First-principles data

Task: estimate the r2SCAN result for the (100) facet of B$_2$PbSe$_4$ (I422) (d$_{slab}$ = 11.1 Å).
Answer: surface energy 0.24 J/m²

Q: What does r2SCAN give for the (10-10) facet of Cu$_2$SnZr (P6$_3$/mmc) (d$_{slab}$ = 3.7 Å)?
A: The surface energy is 1.80 J/m².